underdense amorphous InGaZnO4 of density 4.75 g/cm³, Ga atom (neighbours O at 1.85, 1.90, 2.03 and 2.18 Å; H at 1.55 Å; nearest metal In at 2.87 Å; 1.55 Å from the defect) at interstitial H (charge -1; as H on metal; nearest metals Ga at 1.6 Å, In at 2.6 Å, Zn at 2.7 Å, In at 3.4 Å and Ga at 3.6 Å); r2SCAN ΔSCF (remark: not checked against measurements; a learned potential made the glass; usually not the lowest form at this charge; without the cell's charged background, about 0.2 eV higher per unit of positive charge); Ga 2p BE shift vs. mean Ga BE of the defect-free film: -0.03 eV